DFT results

## tetragonal Ir15Nb2Ta3 in P4/mmm
r²SCAN results
mean atomic volume: 14.8 Å3/atom

## tetragonal Mo6Fe11O32 in P-42m
r2SCAN+U results
theoretical band-gap energy: 0.14 eV

## orthorhombic YBaGe2 in Cmcm, compare: mixture
BEEF-vdW against the same mixture relaxed again results
BEEF-vdW energy relative to the mixture of competing phases: 53 meV/atom

## monoclinic Pb2OI2 in C2/m
r2SCAN+rVV10 results
mean atomic volume: 33.7 Å3/atom

## tetragonal Nb12CrO10 in P4/mmm
r²SCAN results
formation energy per atom: -1.88 eV per atom

## orthorhombic TaTiAlN4 in Pmc21
r²SCAN results
magnetic moment: 0.00 μ_B/atom

## cubic SrI2 in Fm-3m
HSE06 results
theoretical E_g^dir: 4.06 eV

## hexagonal PdMn3 in P63/mmc
r²SCAN results
bulk elastic modulus: 104 GPa

## monoclinic Ti8C3N4 in C2/m
r2SCAN+DMFT at 600 K with a fixed double counting results
share of the density of states projected onto magnetic ions at the poorer gap edge in dynamical mean-field theory (0 if there is no gap or a wide band sets it): 0.00 %

## tetragonal Ta3AlN6 in I41/amd
r²SCAN results
density: 8.91 g cm⁻³
energy relative to the most stable decomposition products: 187 meV/atom
cohesive energy per atom: 6.78 eV per atom

## tetragonal Al3Co2Fe in P4/mmm
r²SCAN results
density: 5.99 g cm⁻³
energy relative to the most stable decomposition products: 12 meV/atom
cohesive energy per atom: 4.58 eV per atom
N(E_F): 0.22 per eV per atom

## rhombohedral Fe6Mn2Ta in R-3
r²SCAN results
highest magnetic moment on any atom: 3.41 μB
saturation magnetization: 2.10 T
Fermi-level spin polarization magnitude: 30 %
energy of the lowest non-ferromagnetic order relative to the ferromagnetic state: 85 meV per magnetic atom

## 3C-SiC in F-43m
r²SCAN results
shear modulus μ: 203 GPa
E: 469 GPa
lab value: shear modulus = 191 GPa (β), Young's modulus = 414 GPa (polycrystal, chemically vapor deposited, fully dense)

## orthorhombic CeKCl3 in Pnma
r2SCAN+U results
remark: not an altermagnet
maximum spin polarization of the current over all directions: 0.00 %
max. AM spin splitting: 0.00 eV
avg. altermagnetic splitting ΔE_avg: 0.000 eV

## hexagonal Co2Fe3Dy in P6/mmm, compare: mixture
LDA against the same mixture relaxed again results
LDA decomposition energy (compound minus competing-phase mixture): -98 meV/atom

## tetragonal Pd2Ti4La in P4/nmm
r²SCAN results
mean atomic volume: 19.0 Å3/atom

## orthorhombic PdMn3Si in P212121, element: N
r²SCAN results
average binding energy E_b of N inserted into the lattice voids: 1.45 eV
ΔV/V_0 on N insertion: 3.2 %
energy of the N-filled structure relative to competing phases: 117 meV/atom
unsigned volume change on nitrogen uptake, per atom taken up: 2.3 Å3

## monoclinic MoCu5O4 in C2/c
r²SCAN results
magnetic moment: 0.00 μ_B/atom

## chalcopyrite ZnGeSb2, (101) surface plane
r2SCAN+rVV10 results
surface energy: 0.74 J/m2

## orthorhombic CoNbY in Pnma
r²SCAN results
magnetic moment: 0.00 μ_B/atom

## orthorhombic Ni5Hf2N in Pmma
r²SCAN results
mean atomic volume: 12.1 Å3/atom

## monoclinic AgSbTe3 in C2
r2SCAN+rVV10 results
density: 6.75 g cm⁻³
energy relative to the most stable decomposition products: 25 meV/atom
cohesive energy per atom: 2.76 eV per atom

## rhombohedral Bi2In4CaBaSb2 in R-3m
r2SCAN+rVV10 results
mean atomic volume: 34.5 Å3/atom

## tetragonal Rh2Fe in I4/mmm
r²SCAN results
shear modulus μ: 104 GPa
E: 270 GPa

## triclinic Mn2Li6ON2S in P-1
HSE06 results
theoretical band-gap energy: 0.00 eV

## orthorhombic Zr2S5 in Cmcm
r2SCAN+rVV10 results
formation energy per atom: -1.53 eV per atom

## triclinic TaCuBa2Te5 in P-1
r²SCAN results
density: 5.65 g cm⁻³
energy relative to the most stable decomposition products: 112 meV/atom
cohesive energy per atom: 4.06 eV per atom

## Bi6Po2Te4Se3 in C2/m
r2SCAN+D4 results
mean atomic volume: 33.7 Å3/atom

## Ti4Mn3Fe in Im-3m, (211) surface
r²SCAN results
E_vac − E_F: 3.33 eV

## hexagonal BiPtLa2Sb in P-6m2
r2SCAN+D4 results
density: 8.86 g cm⁻³
energy relative to the most stable decomposition products: 59 meV/atom
N(E_F): 0.01 per eV per atom

## monoclinic Nb2Fe2YCa2NaO12 in Cc, (11-1) surface plane
r²SCAN results
surface energy: 1.24 J/m2

## CoTa2S6 in R-3m
r2SCAN+rVV10 results
formation energy per atom: -0.89 eV per atom